DFT results

According to DFT-HSE06, Bi2O2Se (I4/mmm) has a computed Eg^dir of 2.233 eV.